DFT results

With optPBE-vdW, we obtain for a neutral H interstitial in Fe2Co5Ni5 (C2/m) (36-atom cell) a density of states within about 0.4 eV of the Fermi level of 1.040 states/eV per atom, a spin polarisation near the Fermi level of -58.81 %, a net spin moment of the cell of 49 μB and a largest spin moment on one atom of 2.660 μB. Calculations on palladium at the nickel position (Pd_Ni) (site 1 of 2) in Hf2ZrNi2Si3 (C2/m) (1 in 12) with HSE06 hybrid DFT yield a density of states within about 0.4 eV of the Fermi level of 0.351 states/eV per atom. Calculations on neutral platinum on the cobalt site (Pt_Co) in Sc2Co3Pt (R-3m) (24-atom cell) with DFT (PBEsol) yield a density of states within about 0.4 eV of the Fermi level of 1.013 states/eV per atom, a spin polarisation near the Fermi level of -30.49 %, a net spin moment of the cell of 9.472 μB and a largest spin moment on one atom of 1.067 μB. Calculations on vanadium at the hafnium position in HfTaB4 (P6/mmm) (1 in 4) with DFT (PBEsol) yield a density of states within about 0.4 eV of the Fermi level of 0.288 states/eV per atom, a spin polarisation near the Fermi level of 2.11 %, a net spin moment of the cell of 0.408 μB and a largest spin moment on one atom of 0.310 μB. Calculations on La5Cu2Bi (I4/mcm) with optB88-vdW yield a density of states within about 0.4 eV of the Fermi level of 1.202 states/eV per atom. With BEEF-vdW, we obtain for a neutral vacancy on the hafnium sublattice (V_Hf) in HfAuAg (I4mm) (27-atom cell) a density of states within about 0.4 eV of the Fermi level of 0.474 states/eV per atom. Calculations on zirconium at the tungsten position (Zr_W) in ordered W0.5Mo0.5Ni (P4/mmm) (1 in 8) with r²SCAN+rVV10 yield a density of states within about 0.4 eV of the Fermi level of 0.872 states/eV per atom. With HISS, we obtain for neutral magnesium on the yttrium site (Mg_Y) in MgY2Cu2 (P4/mbm) (30-atom cell) a density of states within about 0.4 eV of the Fermi level of 0.674 states/eV per atom. With SOGGA11, we obtain for a neutral vacancy on the copper sublattice (V_Cu) in PtNiCuAl (Pmmm) (32-atom cell) a density of states within about 0.4 eV of the Fermi level of 0.415 states/eV per atom. With OFR2, we obtain for neutral ruthenium on the zirconium site (Ru_Zr) in ScZrRu2 (Fm-3m) (32-atom cell) (remark: doubtful: the average over energy may be far from the value at the Fermi level itself, and can even change the other way) a density of states within about 0.4 eV of the Fermi level of 0.526 states/eV per atom. Calculations on a neutral O interstitial in Zr4RhGa (I422) (24-atom cell) with HSE06 hybrid DFT yield a density of states within about 0.4 eV of the Fermi level of 0.763 states/eV per atom. Calculations on Ba2SrAg6 (P-31m) with r²SCAN+SOC yield a density of states within about 0.4 eV of the Fermi level of 0.392 states/eV per atom. Calculations on Ca2Co3O8 (C2/m) with DFT (PBEsol) yield a density of states within about 0.4 eV of the Fermi level of 0.527 states/eV per atom, a spin polarisation near the Fermi level of -61.68 % and a largest spin moment on one atom of 0.737 μB. Calculations on a neutral Pt interstitial in Pt5AlSn (P4/mmm) (28-atom cell) with DFT (PBEsol) yield a density of states within about 0.4 eV of the Fermi level of 0.443 states/eV per atom. Calculations on FeCoPd2P2 (P-4m2) with HSE12s yield a density of states within about 0.4 eV of the Fermi level of 0.329 states/eV per atom. Calculations on arsenic at the cobalt position (As_Co) in L10 CoPt (P4/mmm) (1 in 16) with r²SCAN+rVV10 (remark: doubtful: the cells may be in different spin or electronic states, so their differences needn't come from the stated change) yield a density of states within about 0.4 eV of the Fermi level of 0.737 states/eV per atom and a spin polarisation near the Fermi level of -61.08 %. With DFT-LDA, we obtain for MgFeBi2O6 (R3) a density of states within about 0.4 eV of the Fermi level of 0.396 states/eV per atom, a spin polarisation near the Fermi level of -82.83 % and a largest spin moment on one atom of 1.680 μB. Calculations on niobium at the tungsten position (Nb_W) in ordered ZrW0.5Mo1.5 (R-3m) (1 in 4) with r²SCAN+SOC yield a density of states within about 0.4 eV of the Fermi level of 0.592 states/eV per atom. Calculations on platinum at the gold position (Pt_Au) (14-fold site) in Ca3Au4Sn (R-3m) (1 in 16) with r²SCAN+SOC yield a density of states within about 0.4 eV of the Fermi level of 0.380 states/eV per atom. With r²SCAN+SOC, we obtain for calcium at the strontium position (Ca_Sr) in Sr2Ir3CuGa4 (P-4m2) (25% Ca) a density of states within about 0.4 eV of the Fermi level of 0.445 states/eV per atom. With DFT (PBEsol), we obtain for VCo6Ge (P4/mmm) a density of states within about 0.4 eV of the Fermi level of 1.278 states/eV per atom, a spin polarisation near the Fermi level of -36.28 % and a largest spin moment on one atom of 1.480 μB. With OFR2, we obtain for Hf6PtTe2 (P31m) a density of states within about 0.4 eV of the Fermi level of 0.582 states/eV per atom. Calculations on magnesium at the niobium position (Mg_Nb) in NbO (Pm-3m) (1 in 12) with N12 yield a density of states within about 0.4 eV of the Fermi level of 0.370 states/eV per atom. With MS1, we obtain for Mg4MnNi7 (Cmm2) (close pair) a density of states within about 0.4 eV of the Fermi level of 0.771 states/eV per atom and a largest spin moment on one atom of 3.455 μB. Calculations on neutral molybdenum on the platinum site (Mo_Pt) in Mo2CrPtN (P4/mmm) (30-atom cell) with DFT (PBEsol) yield a density of states within about 0.4 eV of the Fermi level of 0.873 states/eV per atom, a spin polarisation near the Fermi level of 1.21 %, a net spin moment of the cell of 4.938 μB and a largest spin moment on one atom of 1.285 μB. With r2SCAN meta-GGA, we obtain for cobalt at the platinum position (Co_Pt) in YbPt3 (Pm-3m) (1 in 24) (remark: 4f moments left out) a density of states within about 0.4 eV of the Fermi level of 0.716 states/eV per atom, a spin polarisation near the Fermi level of -7.99 %, a net spin moment of the cell of 3.545 μB and a largest spin moment on one atom of 2.243 μB. Calculations on neutral calcium on the cadmium site (Ca_Cd) in CaPdCd (Pnma) (24-atom cell) with DFT-LDA yield a density of states within about 0.4 eV of the Fermi level of 0.428 states/eV per atom. With DFT (PBEsol), we obtain for neutral zinc on the platinum site (Zn_Pt) (site 1 of 3) in Sr2Pt4Zn3Al (P-4m2) (40-atom cell) a density of states within about 0.4 eV of the Fermi level of 0.384 states/eV per atom. With HSE06 hybrid DFT, we obtain for copper at the nickel position (Cu_Ni) (next to 6 Au, 2 In and 3 Ni) in Ni2AuIn2 (P3m1) (1 in 12) a density of states within about 0.4 eV of the Fermi level of 0.373 states/eV per atom. Calculations on a neutral vacancy on the silicon sublattice (V_Si) (site 1 of 5) in GeSi8C3 (Pmm2) (24-atom cell) with DFT-LDA yield a density of states within about 0.4 eV of the Fermi level of 0.208 states/eV per atom. Calculations on gallium at the boron position (Ga_B) in Ba3Pt7B2 (C2/m) (1 in 6) with r2SCAN meta-GGA yield a density of states within about 0.4 eV of the Fermi level of 0.278 states/eV per atom. Calculations on a neutral Zr-on-V antisite (next to 8 Si, 2 Ti and 2 V) in ZrTi3V2Si6 (Pm) (24-atom cell) with r2SCAN meta-GGA yield a density of states within about 0.4 eV of the Fermi level of 0.580 states/eV per atom.